First-principles data

In experiments on PtS (P42/mmc), the formation enthalpy is -20.18 kcal/mol, or -0.4375 eV/atom (298 K). PtS (space group P6$_{3}$mc, No. 186) was studied in HSE06 hybrid DFT (remark: doubtful: it includes the strain energy of another functional's geometry), where its formation energy equals 0.04 eV per atom.